Simulation summary

formula, space group, case, method, remark, result
WIr, "P4/mmm, tetragonal", "(110) face, film 5.8 angstroms in thickness", DFT (PBEsol), -, calculated E_gap 0.00 eV
Cr12Ir3Rh, "Fm-3, cubic", -, SevenNet-l3i5 (machine-learned potential), -, shear sound speed (polycrystalline) 2.378 km/s; θD from elastic constants 344.7 K
WNi2Cu, "P4/mmm, tetragonal", "(110) face, film 5.6 angstroms in thickness", DFT (r2SCAN), -, ⟨dNN⟩ 2.485 angstrom; geometric slab thickness excluding atomic radii 3.670 angstrom; minimum atomic pair distance r_min 2.467 angstrom
MoPt3, "P6_3/mmc, hexagonal", -, hybrid DFT (HSE06), -, calculated E_gap 0.00 eV
Cu2CdSiS4, "Pmn2_1, orthorhombic", "Ta-on-Cd substitution, site fraction 1/4", DFT (PBEsol), -, total spin moment per cell 1 μ_B; largest single-site spin moment (m_max) 0.445 μ_B
MgIn3Sn2, Cmmm, "(010) surface, 21.4 Å film", r²SCAN+SOC, doubtful, mean density of states in a window of roughly ±0.2 eV centred on EF 0.392 states/eV per atom
Y2AuZn7, "P-4m2, tetragonal", "neutral Y vacancy, supercell size: 30 atoms, reference: pure elements", hybrid DFT (HSE06), doubtful: it includes the strain energy of another functional's geometry, defect formation enthalpy ΔHf 3.59 eV
NbSe2, P63/mmc, -, rVV10, -, mean density of states in a window of roughly ±0.4 eV centred on EF 0.652 states/eV per atom
V6Cr5Al, "C2/m, monoclinic", "Mn-on-vanadium substitution (next to 1 Al, 7 Cr and 6 V), site fraction 1/12", DFT (r2SCAN), -, mean density of states in a window of roughly ±0.4 eV centred on EF 0.798 states/eV per atom
CaPbCu2As2F2, "Imma, orthorhombic", -, MS-PBEl, doubtful: it includes the strain energy of another functional's geometry, mixing enthalpy with respect to P4/nmm CaCuAsF and P4/nmm PbCuAsF -9.188 meV atom⁻¹
CdZn7O8, "P3m1, trigonal", "La-on-Cd substitution, site fraction 1/4", hybrid DFT (HSE06), -, calculated HOMO-LUMO energy gap ΔEHL 0.000 eV
Cs2GeBr4ClI, "I4mm, tetragonal", -, DFT (PBEsol), -, shear sound speed (polycrystalline) 1.178 km/s; θD from elastic constants 119.8 K
LaFeSn3, "I4mm, tetragonal", "(100) face, film 4.7 angstroms in thickness", DFT (r2SCAN), -, mean density of states in a window of roughly ±0.2 eV centred on EF 0.388 states/eV per atom; spin polarization near the Fermi level -54.39 %; largest single-site spin moment (m_max) 2.856 μ_B
Bi7SbO4S8, "I4mm, tetragonal", -, HSE06+D3(BJ), -, calculated E_gap 1.35 eV
Sc4PdGa3, "Pmm2, orthorhombic", "Nb-on-Sc substitution (next to 7 Ga), site fraction 1/16", hybrid DFT (HSE06), -, ΔE_sub 1.08 eV
HfTe3, P21/m, "I substituting for Te (site 1 of 3), 1 in 24", r²SCAN+D3(BJ), -, lattice parameter a 5.884 angstrom; cell parameter along the b axis 3.917 angstrom; c-axis lattice parameter 10.20 angstrom; mean dopant-site bond length (CN = 4) 3.019 angstrom; relative change in mean atomic volume 0.370 %